Simulation summary

formula & case & functional & remark & ²H quadrupole coupling C_Q (eQV_zz/h) [MHz] & asymmetry ηQ of the quadrupole coupling tensor \\
\hline
InGaZnO4 with an amorphous structure & H atom (of a hydroxyl; nearest O at 0.980 and 1.81 Å; its O has Zn at 1.96 Å (which has 4 O), Ga at 2.01 Å (4 O)) at interstitial H (charge -1; as a hydroxyl; nearest metals Ga at 2.6 Å, Zn at 2.6 Å, Zn at 2.7 Å, In at 3.0 Å and Ga at 3.2 Å) & r2SCAN meta-GGA & such values missed their lab check, which had only other elements; a learned potential made the glass; it may ionize in a larger cell; metals trap two of the electrons, and in HSE06 such forms are almost never as stable as charge +1; includes a lasting rearrangement of the glass & 0.244 & 0.07 \\